When a substitutional Te impurity at the As site (Te_As) (site 2 of 3) in Al₂Ga₅PAs₆ in I4̄m2, tetragonal (1 in 12) is calculated with r²SCAN+D3(BJ) (remark: doubtful), the energy of substitution is 1.5 eV. When a substitutional H impurity at the O site (H_O) (site 3 of 4) in SrB₄O₇ in Pmn2₁, orthorhombic (1 in 28) is calculated with SevenNet-0 (machine-learned potential), the energy of substitution is 5.1 eV.